Computed values

compound	system	method	remark	result
single Ti atom on free-standing ML 1H-WS2 with a pair of nearest-neighbour vacant S columns	-	RPBE on r2SCAN+rVV10 geometries	the same calculation in r2SCAN+rVV10 missed its lab check	binding energy (at its deepest site, against the free atom, positive if bound) 4.70 eV; energy relative to the free atom (at the transition state for passing through) -1.65 eV; energy relative to an adatom on the pristine sheet (at its deepest site) -3.16 eV; energy relative to an adatom on the pristine sheet (at the transition state for passing through) -0.11 eV
isolated system of one neutral cobalt atom and one neutral zirconium atom	pair energy minus the sum of the isolated-atom energies, lowest state found	scalar-relativistic CCSD(T)	not checked against measurements	interaction energy (0.35 Å apart) 4754.6 eV; interaction energy (0.4 Å apart) 3312.9 eV; interaction energy (0.45 Å apart) 2371.2 eV; interaction energy (0.5 Å apart) 1728.0 eV; interaction energy (0.6 Å apart) 972.4 eV; interaction energy (0.7 Å apart) 530.7 eV
a-Si3N4 with 4.3 NH2/nm² and 4.3 NH/nm²	reaction N-H* + HfCp(NMe2)3 → N-Hf(C5H5)(NMe2)2* + HNMe2 (HfCp(NMe2)3 = (cyclopentadienyl)tris(dimethylamido)hafnium) at a full inhibitor layer of butylamine (bound by BuNH2 → C4H11N*; 1.7 per nm²), supercell area of 1.16 nm²	ωB97M-V//r2SCAN+rVV10	not checked against measurements; its edge-sharing tetrahedra may be unusually reactive; one patch of a glass that a learned potential made; the separated products may be too high; the slab has a lower form	reaction energy (from the separated reactants to the separated products) -0.79 eV
monoclinic gallium oxide	lithium on the gallium site (LiGa), tetrahedral Ga site, -2 charge state, free-carrier scattering neglected, defect concentration 1 × 10²⁰ cm⁻³, T = 300 K, RTA	PBEsol (partly with r2SCAN force constants) + T-matrix and Boltzmann transport	the same calculation in r2SCAN missed its lab check on dopants that give free carriers; the defect's scattering is probably a little low; the change in the bonds probably reaches beyond the atoms calculated	phonon frequency (below which 50% of the heat is carried) 2.1 THz; phonon mean free path (below which 50% of the heat is carried) 77 nm